## SrYIrO6 [P-31c, #163]
r²SCAN results
field gradient Vzz (Ir): 10.2 ×10²¹ V/m²
field gradient's asymmetry (Ir): 0.00
quadrupole coupling size (Ir): 201 MHz
highest NQR line (Ir): 100 MHz

## Pt2CuSn [Pmmn, #59]
r²SCAN results
field gradient Vzz (Pt): -11.8 ×10²¹ V/m²
field gradient's asymmetry (Pt): 0.40

## La5AlSi2 [I4/mcm, #140]
r²SCAN results
field gradient Vzz (Al): 0.43 ×10²¹ V/m²
field gradient's asymmetry (Al): 0.00
quadrupole coupling size (Al): 1.53 MHz
highest NQR line (Al): 0.458 MHz
field gradient's asymmetry (Si): 0.14

## Ti2MnIr [P4/mmm, #123]
r²SCAN results
field gradient Vzz (Ir): 23.7 ×10²¹ V/m²
field gradient's asymmetry (Ir): 0.00
quadrupole coupling size (Ir): 468 MHz
highest NQR line (Ir): 234 MHz

## IrAl6Ge2 [P-62m, #189]
r²SCAN results
field gradient Vzz (Ir): 15.0 ×10²¹ V/m²
field gradient's asymmetry (Ir): 0.00
quadrupole coupling size (Ir): 296 MHz
highest NQR line (Ir): 148 MHz

## CuOsF7 [Imma, #74]
r2SCAN+U results
field gradient Vzz (Os): -22.6 ×10²¹ V/m²
field gradient's asymmetry (Os): 0.21

## Y4AuBiSe2 [P2/m, #10]
r2SCAN+rVV10 results
field gradient Vzz (Au): -35.4 ×10²¹ V/m²
field gradient's asymmetry (Au): 0.16
quadrupole coupling size (Au): 468 MHz
highest NQR line (Au): 235 MHz
field gradient's asymmetry (Bi): 0.42

## CaNiPt [Imma, #74]
r²SCAN results
field gradient Vzz (Pt): -30.9 ×10²¹ V/m²
field gradient's asymmetry (Pt): 0.21

## Au6Zn8Ga [R-3, #148]
r²SCAN results
field gradient Vzz (Au): -7.35 ×10²¹ V/m²
field gradient's asymmetry (Au): 0.30
quadrupole coupling size (Au): 97.2 MHz
highest NQR line (Au): 49.3 MHz

## ZrPdPtZn [I-4m2]
r²SCAN results
field gradient Vzz (Pt): -15.2 ×10²¹ V/m²
field gradient's asymmetry (Pt): 0.00

## Mg4PtAu [P4/mmm, #123]
r²SCAN results
field gradient Vzz (Au): -2.90 ×10²¹ V/m²
field gradient's asymmetry (Au): 0.00
quadrupole coupling size (Au): 38.4 MHz
highest NQR line (Au): 19.2 MHz

## Ca6LaZn2 [C2/m]
r²SCAN results
field gradient Vzz (La): -7.58 ×10²¹ V/m²
field gradient's asymmetry (La): 0.18
quadrupole coupling size (La): 37.7 MHz
highest NQR line (La): 8.06 MHz
field gradient Vzz (Zn): -1.63 ×10²¹ V/m²
field gradient's asymmetry (Zn): 0.43

## MgPt2Zn2 [C2/m]
r²SCAN results
field gradient Vzz (Pt): -10.9 ×10²¹ V/m²
field gradient's asymmetry (Pt): 0.20

## Hg2TeS [P-4m2, #115]
r2SCAN+rVV10 results
field gradient Vzz (Hg): -2.22 ×10²¹ V/m²
field gradient's asymmetry (Hg): 0.34
quadrupole coupling size (Hg): 20.8 MHz
highest NQR line (Hg): 10.6 MHz

## Ba2Au6GeSi [C2/m, #12]
r²SCAN results
field gradient Vzz (Ge): 0.69 ×10²¹ V/m²
field gradient's asymmetry (Ge): 0.20

## Cu2HgSiTe2S2 [C2, #5]
r²SCAN results
field gradient Vzz (Hg): 13.1 ×10²¹ V/m²
field gradient's asymmetry (Hg): 0.50